Si (#227), interstitial N at the Frank partial of vacancy type, Burgers vector 1/3⟨111⟩, line along ⟨110⟩, fault plane (111), core structure: 5/7 ring, with every atom fourfold, one defect per 15.4 Å of line | r2SCAN meta-GGA (remark: this method missed its lab check) | defect–dislocation interaction energy, attraction counted as positive, Fermi energy 0.15 eV above the valence band edge 2.41 eV | defect–dislocation interaction energy, attraction counted as positive, Fermi energy 0.54 eV above the valence band edge 2.48 eV
SiC (#216), B on Si's site at the C core of the 30° Shockley partial, Burgers vector 1/6⟨112⟩, line along ⟨110⟩, glide plane (111), core structure: glide set, with its core atoms paired along the line, one defect per 12.3 Å of line | r2SCAN meta-GGA (remark: this method missed its lab check in Si) | defect–dislocation interaction energy at defect charge q = -1, with attraction counted as positive 0.36 eV | defect–dislocation interaction energy at defect charge q = +1, with attraction counted as positive 1.08 eV | defect–dislocation interaction energy at defect charge q = 0, with attraction counted as positive 0.74 eV
GaAs (#216), Ni on Ga's site at the As core of the perfect 60° dislocation, Burgers vector 1/2⟨110⟩, line along ⟨110⟩, glide plane (111), core structure: glide set, with a 5/7 ring and a single period, one defect per 16.0 Å of line | r2SCAN meta-GGA (remark: this method missed its lab check in Si; an electronic state is unsure) | defect–dislocation interaction energy at defect charge q = 0, with attraction counted as positive 0.62 eV
InP (#216), Ni on In's site at the In core of the 30° Shockley partial, Burgers vector 1/6⟨112⟩, line along ⟨110⟩, glide plane (111), core structure: glide set, with its core atoms paired along the line, one defect per 16.7 Å of line | HSE06 on r2SCAN geometries (remark: the same calculation in r2SCAN missed its lab check in Si) | defect–dislocation interaction energy, attraction counted as positive, Fermi energy 0.83 eV above the valence band edge 0.80 eV | defect–dislocation interaction energy, attraction counted as positive, Fermi energy 1.33 eV above the valence band edge 0.27 eV
GaN (P63mc), S on N's site at the threading edge (a-type) dislocation, Burgers vector 1/3⟨11-20⟩, line along [0001], glide plane (1-100), core structure: 8 ring, one defect per 10.4 Å of line | HSE06 on r2SCAN geometries (remark: the same calculation in r2SCAN missed its lab check in Si; the clean core has a lower form, which was corrected for; the core shifts or is rebuilt, so it depends on the defects' spacing) | defect–dislocation interaction energy, attraction counted as positive, Fermi energy 0.65 eV above the valence band edge 2.02 eV | defect–dislocation interaction energy, attraction counted as positive, Fermi energy 2.84 eV above the valence band edge 3.47 eV
Ge (#227), interstitial He at the 90° Shockley partial, Burgers vector 1/6⟨112⟩, line along ⟨110⟩, glide plane (111), core structure: glide set, with the single-period reconstruction, one defect per 16.1 Å of line | r2SCAN meta-GGA (remark: this method missed its lab check in Si; the clean core has a lower form, which was corrected for) | defect–dislocation interaction energy at defect charge q = 0, with attraction counted as positive 0.32 eV